Computed values

[SOGGA] Zr5Pb3Se in No. 193, neutral Se vacancy defect, calculated in a cell of 36 atoms: near-Fermi-level density of states (DOS, window half-width ≈ 0.4 eV) = 0.553 states/eV per atom
[TPSS] Zr3Ir2NiZn2Ga in No. 8, Sc dopant on a Zr site (site 1 of 2), sublattice concentration 1/9: near-Fermi-level density of states (DOS, window half-width ≈ 0.4 eV) = 0.651 states/eV per atom
[DFT-HSE06] YRu2GeP in I4mm: near-Fermi-level density of states (DOS, window half-width ≈ 0.4 eV) = 0.284 states/eV per atom
[HISS] Ca2MgPd3As4 in P-4m2, Au substituting for Pd (4-fold site), 1 in 12: near-Fermi-level density of states (DOS, window half-width ≈ 0.4 eV) = 0.278 states/eV per atom
[DFT-r2SCAN] V6RhPd in Pm-3: near-Fermi-level density of states (DOS, window half-width ≈ 0.4 eV) = 1.089 states/eV per atom
[rev-vdW-DF2] ordered Mg2In2.5Ga0.5 in No. 2, neutral In vacancy defect (next to 1 Ga, 4 In and 7 Mg), calculated in a cell of 30 atoms: near-Fermi-level density of states (DOS, window half-width ≈ 0.4 eV) = 0.394 states/eV per atom
[DFT-PBEsol] Ir14PtAl3 in No. 6, close dopant pair: near-Fermi-level density of states (DOS, window half-width ≈ 0.4 eV) = 0.856 states/eV per atom, defect–defect interaction energy (negative if attractive) = 0.164 eV
[HSE12s] Ti7BiGa4N4 in No. 8, close dopant pair: near-Fermi-level density of states (DOS, window half-width ≈ 0.4 eV) = 0.345 states/eV per atom